formula & symmetry & case & functional & specific surface energy [J/m²] \\
\hline
In3 Sb1 Te3 & No. 8 & (31$\bar{1}$) facet & r2SCAN+rVV10 & 0.42 \\
As1 Bi4 Mg5 Se15 Y15 & No. 166 & (01$\bar{1}$2) facet & r2SCAN+rVV10 & 0.71 \\
Co1 Ni1 Pt1 Si6 & No. 44 & (001) facet, spin-restricted & r²SCAN & 1.26 \\
As1 P5 Ru6 Ti6 & No. 189 & (10$\bar{1}$1) facet & r2SCAN+rVV10 & 2.11 \\
Ca2 Cu3 Li2 Zn12 & No. 166 & (01$\bar{1}$1) facet & r²SCAN & 1.11 \\
Al1 Co1 Fe4 Si4 & No. 99 & (111) facet & r²SCAN & 2.04 \\
Nb1 Rh1 Ta2 & No. 225 & (111) facet & r²SCAN & 2.93 \\
Bi3 Pb4 & No. 220 & (100) facet & r2SCAN+rVV10 & 0.50 \\